Computed values

With HISS, we obtain for W-on-Hf substitution near the interface between an amorphous HfO<sub>2</sub> overlayer and a WS<sub>2</sub> monolayer (z = 2.2 Å into a-HfO<sub>2</sub> (z = 0 at interface 1), bonding neighbors: 7 O) (remark: one site in one model; not converged with the cell's size; its depth differs with its charge; the same calculation in HSE06 missed its lab check) a defect level (+2/+1) above the valence band edge of monolayer WS<sub>2</sub> of 1.67 eV.